Crystal & Symmetry & Case & Theory & Result \\
\hline
rhombohedral YSc₂AlN₄ & R3̄m & +1.6% biaxial strain in the (10-10) plane & DFT (PBEsol) & computed minimum direct band gap 1.118 eV \\
AgHg2AlTe4 & I-42m & at 1.5 GPa & hybrid DFT (HSE06) & minimum optical phonon frequency ω_min at the Γ point (imaginary modes negative) 24.30 cm^-1 \\